Calculated properties

| compound | symmetry | system | method | result |
|---|---|---|---|---|
| rhombohedral CaGa4NiPd2 | #166 | platinum incorporated on the palladium sublattice, 1 out of 8 | MACE-MPA-0 (machine-learned potential) | substitution energy E_sub -0.24 eV |
| tetragonal HfIn4Zr5 | #123 | (110) slab, 8.8 Å thick | HISS | density of states within about 0.2 eV of the Fermi energy 0.866 states/eV per atom |